First-principles data

PH3/O-terminated TiN(111), the O filling every site of the would-be next N layer, adsorbed without dissociation, 1.08/nm² / rev-vdW-DF2 (remark: not checked against measurements; an idealized termination) / adsorption energy (negative if bound) -0.18 eV
trimethylaluminum on Si(100)(2×1) with each dimer atom capped by one Br, adsorbed without dissociation, 0.85/nm² / HSE06-D3//r2SCAN+rVV10 (remark: not checked against measurements; counts from the monomer, though the vapour can be largely dimers; at best metastable, as a reacted form is lower in r2SCAN+rVV10) / adsorption energy (negative if bound) -0.50 eV
BuNH2 adsorbed on α-cristobalite SiO2(101) with 4.9 single silanols per nm², coverage 0.61 per nm², intact / r2SCAN+rVV10 (remark: this method missed its lab check) / adsorption energy (negative if bound) -1.05 eV
H2Se over Ir(111) partly covered by a (2×2) O adlayer of one-quarter monolayer in fcc threefold hollows, adsorbed without dissociation, 0.98/nm² / RPBE (remark: not checked against measurements) / adsorption energy (negative if bound) -0.70 eV
MoCp(CO)2(NO) adsorbed on Mo(110) precovered with 9.1 NH per nm², surface cell area 1.75 nm² / RPBE//rev-vdW-DF2 (remark: the same calculation in rev-vdW-DF2 missed its lab check on clean surfaces) / adsorption energy (negative if bound) -2.17 eV
SiH2(NEt2)2 adsorbed on amorphous HfO2 with 6.7 OH per nm², adsorbed without dissociation, 0.42/nm² / HSE06-D3//r2SCAN+rVV10 (remark: not checked against measurements; one small patch, and a learned potential made the glass) / adsorption energy (negative if bound) -1.59 eV
H2S adsorbed on bare Si0.5Ge0.5(100), with buckled dimers (p(2×2)), coverage 0.82 per nm², intact / r2SCAN+rVV10 (remark: this method missed its lab check; one random arrangement of the alloy; at best metastable, as a reacted form is lower in r2SCAN+rVV10) / adsorption energy (negative if bound) -0.99 eV
AlF adsorbed on Ru(0001) / rev-vdW-DF2 (remark: this method missed its lab check) / adsorption energy (negative if bound) -2.90 eV / formation energy (against Al(s), HF(g) and H2(g)) -2.85 eV